{"formula": "triclinic CoRh3Bi4P4", "sg": "P1", "case": "biaxially strained by -1% in the (100) plane", "xc": "PBEsol", "elastic strain energy [meV/atom]": 3.137, "average in-plane stress (σ_xx + σ_yy)/2 (tensile > 0) [GPa]": -2.598}
{"formula": "Sn2HfS6", "case": "sheet", "xc": "HSEsol", "calculated minimum direct band gap [eV]": 2.332}
{"formula": "monoclinic Sr2CaGa2As4", "sg": "C2/m", "xc": "PET-MAD-S 1.6 (machine-learned potential)", "bulk modulus K [GPa]": 45}
{"formula": "Bi4Se3Te3", "sg": "R3m", "case": "+1.6% uniaxial strain along [11-20]", "xc": "HSE06+D3", "mean ε_trans [%]": -0.524}
{"formula": "tetragonal V2Ru", "sg": "I4/mmm", "xc": "r2SCAN", "bulk modulus K [GPa]": 252}
{"formula": "Rb2LiNiF6", "sg": "Fm-3m", "case": "no spin", "xc": "LDA", "cell volume per atom [Å3/atom]": 12.4}
{"formula": "triclinic AgAlHBr3", "sg": "P1", "xc": "HSE06", "cell volume per atom [Å3/atom]": 32.4}
{"formula": "cubic MgFeIrSn", "sg": "F-43m", "xc": "MS-B86bl", "mean density of states in a window of roughly ±0.2 eV centred on E_F [states/eV per atom]": 1.133, "average band velocity magnitude at E_F [10⁵ m/s]": 2.904, "spin polarization near E_F [%]": -56.28, "highest spin magnetic moment among all atomic sites [μB]": 2.159}
{"formula": "Tl3SbF6", "sg": "R3", "xc": "HSE06", "cell volume per atom [Å3/atom]": 21.3}
{"formula": "orthorhombic Co3Pt2PdNi2", "sg": "Pmmm", "xc": "r2SCAN-L", "mean density of states in a window of roughly ±0.2 eV centred on E_F [states/eV per atom]": 1.005, "spin polarization near E_F [%]": -69.05, "highest spin magnetic moment among all atomic sites [μB]": 1.923}
{"formula": "Hg3Zn4Te7", "sg": "R3m", "case": "R3m order with 14% unlike pairs", "xc": "r2SCAN", "cell volume per atom [Å3/atom]": 31.5}
{"formula": "monoclinic CoNiGeSi", "sg": "Pm", "case": "biaxially strained by +1% in the (001) plane", "xc": "PBEsol", "mean density of states in a window of roughly ±0.2 eV centred on E_F [states/eV per atom]": 0.351, "elastic strain energy [meV/atom]": 2.217, "average in-plane stress (σ_xx + σ_yy)/2 (tensile > 0) [GPa]": 2.886}
{"formula": "orthorhombic Mo3Co3Pt2", "sg": "Pmm2", "xc": "PBEsol", "magnetic moment per atom [μB per atom]": 0.56}
{"formula": "orthorhombic CaIrNi", "sg": "Imma", "xc": "BLYP", "cell volume per atom [Å3/atom]": 17.5}
{"formula": "GaAl6NAs6", "sg": "Cm", "case": "+2.4% uniaxial strain along [100]", "xc": "r2SCAN", "electron band mass [m_e]": 0.16}
{"formula": "triclinic C4H5N3S", "sg": "P-1", "xc": "SOGGA11", "remark": "doubtful", "hole eff. mass (directional harmonic avg.) [m_e]": 5.313}
{"formula": "CuSn2", "sg": "Fm-3m", "xc": "PET-MAD-S 1.6 (machine-learned potential)", "bulk modulus K [GPa]": 70}
{"formula": "orthorhombic LiCuAg3Zn4", "sg": "Imm2", "case": "biaxially strained by +1% in the (010) plane", "xc": "PET-OMat-S (machine-learned potential)", "cell volume per atom [Å3/atom]": 15.5}
{"formula": "orthorhombic Mn2Fe3Sn3", "sg": "Pmmm", "xc": "MACE-MPA-0 (machine-learned potential)", "VRH shear modulus G [GPa]": 31.05, "E_VRH [GPa]": 84.06, "VRH Poisson's ratio": 0.354, "speed of sound (longitudinal, polycrystalline) [km s⁻¹]": 4.046, "polycrystalline shear wave velocity [km s⁻¹]": 1.926, "Debye temperature derived from elastic moduli [K]": 257.5}
{"formula": "orthorhombic Mg6Pd2AlGa", "sg": "Pmm2", "case": "+1% [010] uniaxial strain", "xc": "SevenNet-0 (machine-learned potential)", "remark": "doubtful: it relaxed to a cell whose proportions differ from the given one's by over 8%", "elastic strain energy [meV/atom]": 0.238, "uniaxial stress (tension positive) [GPa]": 0.356}
{"formula": "rhombohedral BaPdLiGa", "sg": "R3m", "xc": "LDA", "mean density of states in a window of roughly ±0.2 eV centred on E_F [states/eV per atom]": 0.760, "average band velocity magnitude at E_F [10⁵ m/s]": 3.321}
{"formula": "rhombohedral CuInGe2O6", "sg": "R3", "xc": "PBEsol", "ΔH_f [eV per atom]": -1.47}
{"formula": "hexagonal FeCo4Pt", "sg": "P6/mmm", "case": "+3% [0001]/[11-20] shear strain", "xc": "optB88-vdW", "mean density of states in a window of roughly ±0.2 eV centred on E_F [states/eV per atom]": 0.850, "spin polarization near E_F [%]": -67.87, "highest spin magnetic moment among all atomic sites [μB]": 2.655}
{"formula": "hexagonal ScTiCu", "sg": "P-62m", "xc": "HSE06", "mean density of states in a window of roughly ±0.2 eV centred on E_F [states/eV per atom]": 0.490, "spin polarization near E_F [%]": 53.55, "highest spin magnetic moment among all atomic sites [μB]": 0.988}
{"formula": "tetragonal HfZrTi2O8", "sg": "P422", "xc": "r2SCAN", "ΔH_f [eV per atom]": -3.58}
{"formula": "orthorhombic Zr3Ti3Ta2N2", "sg": "Fmmm", "xc": "HSE06", "mean density of states in a window of roughly ±0.2 eV centred on E_F [states/eV per atom]": 0.486}
{"formula": "monoclinic LaTaO4", "sg": "P2_1/c", "xc": "HSE06", "remark": "doubtful: it includes the strain energy of another functional's geometry", "ΔH_f [eV per atom]": -3.41}
{"formula": "NbSn2S3Se3", "sg": "R3", "case": "at 6 GPa", "xc": "rev-vdW-DF2", "remark": "doubtful: the average over energy may be far from the value at the Fermi level itself, and can even change the other way", "mean density of states in a window of roughly ±0.2 eV centred on E_F [states/eV per atom]": 0.259}
{"formula": "orthorhombic TiNbW2Al12", "sg": "Pmmm", "xc": "HSE06", "mean density of states in a window of roughly ±0.4 eV centred on E_F [states/eV per atom]": 0.245}
{"formula": "orthorhombic FeCoNi2", "sg": "Pmm2", "case": "+0.75% [001]/[100] shear strain", "xc": "PBEsol", "mean density of states in a window of roughly ±0.2 eV centred on E_F [states/eV per atom]": 0.732, "spin polarization near E_F [%]": -56.11, "highest spin magnetic moment among all atomic sites [μB]": 2.730, "elastic strain energy [meV/atom]": 0.311, "σ_shear [GPa]": 1.253}
{"formula": "Ag3PO4", "sg": "P-43m", "measured": "Ag3PO4 (P-43n): formation enthalpy = -988.31 kJ/mol, or -1.2804 eV/atom", "xc": "RPA@r2SCAN", "ΔH_f [eV per atom]": -1.16}
{"formula": "rhombohedral CaIn2GeO6", "sg": "R3", "case": "R3 configuration, 60% heteroatomic pairs", "xc": "r2SCAN", "cell volume per atom [Å3/atom]": 12.7}